DFT results

compound & space group & system & method & WF [eV] \\
\hline
FeGe (31$\bar{2}$) surface & C2/m & FeGe$_{2}$ termination above 2 Fe & DFT-r2SCAN & 4.6 \\
ThCr2Si2-type BaRu2As2 & I4/mmm & (101) surface, ending in half a plane of Ba over Ru & DFT-r2SCAN & 2.9 \\
Zn$_{10}$LaSr (010) surface & Pmmm & SrZn$_{3}$ termination above 2 Zn & DFT-r2SCAN & 3.1 \\
SnRhZr (11$\bar{2}$1) surface & P$\bar{6}$2m & a half-occupied layer of Rh termination above 2 Rh & DFT-r2SCAN & 4.0 \\